r2SCAN with HSE06 band edges gives the barium vacancy in barium tetratitanate (space group Pmmn, No. 59) (defect formation energy minimized over growth conditions) a formation energy ΔEf with the Fermi level at the center of the bandgap of 0.90 eV. r2SCAN+rVV10 predicts that the (01-1) surface of C2H7GdO8S (space group P-1) (ending in H (out of HO) over H (out of GdC2H2O2), O, O, H, H, H, GdC2HO2 (out of GdC2H2O2), O (out of HO) and O, from the bulk band edges) has a CBM depth below vacuum of 1.77 eV. r2SCAN+U gives haradaite (SrVSi2O7) a heat of formation of -3.08 eV per atom. HSE06 hybrid DFT predicts that nitrogen substituting for oxygen in NaW2O5(AsO4) (space group P2_12_12_1, No. 19) (Wyckoff position 4a (0.1, 0.75, 0.2)) (remark: further charges may be stable) has a (3+/1-) charge transition level above the VBM of 1.80 eV and a (3+/1-) charge transition level below the CBM of 1.42 eV. HSE06 hybrid DFT gives the (001) face of chalcopyrite copper indium telluride (terminated by a half-occupied layer of Te over CuIn, from the bulk band edges) a CBM depth below vacuum of 3.66 eV. r2SCAN with HSE06 band edges predicts that interstitial H in CdBeSe2 (space group Pna21) has a (1+/1-) charge transition level above the VBM of 1.64 eV and a (1+/1-) charge transition level below the CBM of 1.18 eV. r2SCAN meta-GGA gives the (001) face of HfTa2P (space group Cmcm, No. 63) (terminated by Ta over Ta) a vacuum work function of 4.11 eV. r2SCAN meta-GGA gives a single aluminum impurity atom in Ti9Se2 (space group Pbam, No. 55) (remark: it replaces Ti; with a chemical potential of 0.0 eV for the replaced atom) an enthalpy of solution from the pure element of -0.71 eV.